Simulation summary

compound & symmetry & method & result \\
\hline
ScHf2 & C2/c & r2SCAN & B0 90 GPa \\
Sr4Sn2N & I41/amd & HSE06 & calculated band gap 0.00 eV \\
Ba4ZnSi3 & Pmm2 & r2SCAN & average atomic basin volume of barium from Bader analysis 32.3 Å³; average atomic basin volume of zinc from Bader analysis 31.4 Å³; average atomic basin volume of silicon from Bader analysis 34.4 Å³ \\
Sr2CaIn2As4 & C2/m & r2SCAN+rVV10 & linear pressure coefficient of Eg -26.8 meV/GPa; calculated change in band gap per unit volumetric strain 1.23 eV; inverse volume compressibility 45.8 GPa \\